Computed values

crystal	case	method	remark	packing density with the lowest energy per molecule (out of 2.56, 3.41 and 5.11) [molecules/nm²]
pristine α-Al2O3(0001)	ordered monolayer of the sulfonic acid C12H26O3S (R-SO3H → RSO3* + H*, R = dodecyl, H* on a surface anion)	r2SCAN+rVV10 on rev-vdW-DF2 geometries	this kind of calculation missed its lab check	3.41